Crystal & Symmetry & Theory & Result \\
\hline
CaSn2Bi & P4/mmm & r2SCAN+rVV10 & bare Drude plasma energy 7.35 eV; smallest principal value of unscreened ħω_p 6.67 eV; position of the lowest plasmon resonance 12.83 eV; negative of the ratio of the real to the imaginary part of the permittivity at 633 nm 1.3; solar absorptance at zero transmittance 20 %; visible light transmittance of a 10 nm film 21 % \\
monoclinic La$_2$W$_2$C$_3$ & C2/m & r2SCAN & bare Drude plasma energy 3.19 eV; smallest principal value of unscreened ħω_p 2.61 eV; position of the lowest plasmon resonance 15.44 eV; negative of the ratio of the real to the imaginary part of the permittivity at 633 nm 0.12; solar absorptance at zero transmittance 48 %; visible light transmittance of a 10 nm film 35 % \\
hexagonal PdAg$_6$Au & P$\bar{6}$m2 & r2SCAN & bare Drude plasma energy 6.91 eV; smallest principal value of unscreened ħω_p 6.58 eV; negative of the ratio of the real to the imaginary part of the permittivity at 633 nm 1.6; solar absorptance at zero transmittance 21 %; visible light transmittance of a 10 nm film 43 %; width of the hyperbolic region 0.00 eV \\
AlB2-type DyGa$_2$ & - & r2SCAN & bare Drude plasma energy 4.89 eV; smallest principal value of unscreened ħω_p 4.32 eV; position of the lowest plasmon resonance 14.25 eV; solar absorptance at zero transmittance 50 %; visible light transmittance of a 10 nm film 28 %; width of the hyperbolic region 0.00 eV \\
tetragonal Sc$_2$NiRh & P4/mmm & r2SCAN & bare Drude plasma energy 5.71 eV; smallest principal value of unscreened ħω_p 5.10 eV; position of the lowest plasmon resonance 12.57 eV; negative of the ratio of the real to the imaginary part of the permittivity at 633 nm 0.39; solar absorptance at zero transmittance 41 %; visible light transmittance of a 10 nm film 50 % \\
Y4CoRh3 & P4/mmm & r2SCAN & bare Drude plasma energy 3.53 eV; smallest principal value of unscreened ħω_p 3.36 eV; position of the lowest plasmon resonance 10.47 eV; negative of the ratio of the real to the imaginary part of the permittivity at 633 nm 0.28; solar absorptance at zero transmittance 43 %; visible light transmittance of a 10 nm film 38 % \\
orthorhombic Ni$_5$CuGe$_2$ & Pbam & r2SCAN & bare Drude plasma energy 3.49 eV; smallest principal value of unscreened ħω_p 3.25 eV; position of the lowest plasmon resonance 18.46 eV; negative of the ratio of the real to the imaginary part of the permittivity at 633 nm 0.55; solar absorptance at zero transmittance 36 %; visible light transmittance of a 10 nm film 24 % \\
orthorhombic Y$_2$Pd$_4$Zn$_5$ & Fmmm & r2SCAN & bare Drude plasma energy 3.82 eV; smallest principal value of unscreened ħω_p 3.10 eV; position of the lowest plasmon resonance 11.72 eV; negative of the ratio of the real to the imaginary part of the permittivity at 633 nm 0.52; solar absorptance at zero transmittance 37 %; visible light transmittance of a 10 nm film 36 % \\
monoclinic Zr$_2$Pd$_3$Au$_2$ & C2/m & r2SCAN & bare Drude plasma energy 3.39 eV; smallest principal value of unscreened ħω_p 2.67 eV; position of the lowest plasmon resonance 11.44 eV; solar absorptance at zero transmittance 49 %; visible light transmittance of a 10 nm film 21 %; width of the hyperbolic region 0.00 eV \\
tetragonal LaRh$_2$PdB & P4/mmm & r2SCAN & bare Drude plasma energy 2.79 eV; smallest principal value of unscreened ħω_p 2.35 eV; position of the lowest plasmon resonance 13.14 eV; solar absorptance at zero transmittance 49 %; visible light transmittance of a 10 nm film 17 %; width of the hyperbolic region 0.00 eV \\
orthorhombic ScAg$_2$Zn$_{10}$ & Fmmm & r2SCAN & bare Drude plasma energy 5.82 eV; smallest principal value of unscreened ħω_p 5.50 eV; position of the lowest plasmon resonance 11.19 eV; negative of the ratio of the real to the imaginary part of the permittivity at 633 nm 0.36; solar absorptance at zero transmittance 30 %; visible light transmittance of a 10 nm film 21 % \\
PdCuZn6 & R-3m & r2SCAN & bare Drude plasma energy 8.87 eV; smallest principal value of unscreened ħω_p 8.59 eV; position of the lowest plasmon resonance 12.78 eV; negative of the ratio of the real to the imaginary part of the permittivity at 633 nm 0.23; solar absorptance at zero transmittance 25 %; visible light transmittance of a 10 nm film 23 % \\
SrYPt4Si4 & P4mm & r2SCAN & bare Drude plasma energy 4.74 eV; smallest principal value of unscreened ħω_p 2.08 eV; position of the lowest plasmon resonance 17.28 eV; negative of the ratio of the real to the imaginary part of the permittivity at 633 nm 0.57; solar absorptance at zero transmittance 39 %; visible light transmittance of a 10 nm film 41 % \\
orthorhombic Y$_3$Os & Pnma & r2SCAN & bare Drude plasma energy 1.99 eV; position of the lowest plasmon resonance 12.72 eV; solar absorptance at zero transmittance 45 %; visible light transmittance of a 10 nm film 23 %; width of the hyperbolic region 0.00 eV; average interband dielectric loss factor ε″ over the 800–2500 nm band 35 \\
cubic AgZr$_2$S$_4$ & Fd$\bar{3}$m & r2SCAN & bare Drude plasma energy 2.70 eV; position of the lowest plasmon resonance 8.39 eV; solar absorptance at zero transmittance 71 %; visible light transmittance of a 10 nm film 57 %; average interband dielectric loss factor ε″ over the 800–2500 nm band 2.4 \\
filled skutterudite PrOs$_4$As$_{12}$ & - & r2SCAN & bare Drude plasma energy 2.05 eV; position of the lowest plasmon resonance 19.21 eV; solar absorptance at zero transmittance 56 %; visible light transmittance of a 10 nm film 27 %; average interband dielectric loss factor ε″ over the 800–2500 nm band 5.8 \\
rhombohedral Rh$_3$Se$_8$ & R$\bar{3}$ & r2SCAN & bare Drude plasma energy 2.36 eV; smallest principal value of unscreened ħω_p 1.07 eV; position of the lowest plasmon resonance 21.64 eV; solar absorptance at zero transmittance 56 %; visible light transmittance of a 10 nm film 22 %; width of the hyperbolic region 0.23 eV \\
tetragonal Ni$_3$RhAl$_4$ & P4/mmm & r2SCAN & bare Drude plasma energy 5.65 eV; smallest principal value of unscreened ħω_p 4.92 eV; negative of the ratio of the real to the imaginary part of the permittivity at 633 nm 0.23; solar absorptance at zero transmittance 39 %; visible light transmittance of a 10 nm film 43 %; average interband dielectric loss factor ε″ over the 800–2500 nm band 22 \\
ZrNiZnIn & F-43m & r2SCAN & bare Drude plasma energy 4.85 eV; position of the lowest plasmon resonance 13.98 eV; interband transition threshold 0.60 eV; solar absorptance at zero transmittance 48 %; visible light transmittance of a 10 nm film 28 %; average interband dielectric loss factor ε″ over the 800–2500 nm band 14 \\
trigonal Hf$_4$In$_2$BN & P$\bar{3}$m1 & r2SCAN & bare Drude plasma energy 3.66 eV; smallest principal value of unscreened ħω_p 2.30 eV; position of the lowest plasmon resonance 14.61 eV; solar absorptance at zero transmittance 46 %; visible light transmittance of a 10 nm film 24 %; width of the hyperbolic region 0.00 eV \\
YZrPt6 & P4/mmm & r2SCAN & bare Drude plasma energy 3.97 eV; position of the lowest plasmon resonance 12.97 eV; solar absorptance at zero transmittance 45 %; visible light transmittance of a 10 nm film 11 %; width of the hyperbolic region 0.00 eV; average interband dielectric loss factor ε″ over the 800–2500 nm band 13 \\
monoclinic Y$_2$Au$_4$Zn & C2/m & r2SCAN & bare Drude plasma energy 4.08 eV; smallest principal value of unscreened ħω_p 3.14 eV; position of the lowest plasmon resonance 11.36 eV; negative of the ratio of the real to the imaginary part of the permittivity at 633 nm 0.03; solar absorptance at zero transmittance 43 %; visible light transmittance of a 10 nm film 28 % \\
orthorhombic LaIrPtAl$_5$ & Imm2 & r2SCAN & bare Drude plasma energy 4.77 eV; smallest principal value of unscreened ħω_p 3.96 eV; position of the lowest plasmon resonance 15.25 eV; negative of the ratio of the real to the imaginary part of the permittivity at 633 nm 0.12; solar absorptance at zero transmittance 40 %; visible light transmittance of a 10 nm film 25 % \\
CaPb & P4/mmm & r2SCAN & bare Drude plasma energy 6.39 eV; smallest principal value of unscreened ħω_p 3.31 eV; position of the lowest plasmon resonance 11.39 eV; negative of the ratio of the real to the imaginary part of the permittivity at 633 nm 0.85; solar absorptance at zero transmittance 33 %; visible light transmittance of a 10 nm film 51 % \\